Simulation summary

According to r2SCAN, Ba3Ho2O6 (space group I4/mmm) has an E_form of -3.28 eV atom⁻¹.
According to r2SCAN+U, CaCoSi2O6 pyroxene has a bulk modulus B of 119 GPa.
At the a search for surface states (r2SCAN) level, chalcopyrite BeGeP2 (remark: may differ on a face or cut of like energy) shows a theoretical extent of unoccupied surface states into the band gap of 0.43 eV, a theoretical extension of filled surface states into the gap from the valence band edge of 0.00 eV and a theoretical energy range of the band gap covered by surface states of 0.43 eV.
Experimentally, FeSi2 (Cmce) has a formation enthalpy of -18.6 kcal/mol (298 K). At the r2SCAN level, β-FeSi2 (no spin) shows an E_form of -0.28 eV atom⁻¹.